Simulation summary

Crystal	Symmetry	Method	Remark	Result
Ba5SeS3Te	Cm	LMBJ	doubtful	CBM effective mass 0.51 mₑ
LaAlIn2O6	No. 148	LDA	-	volume per atom 13 A^3/atom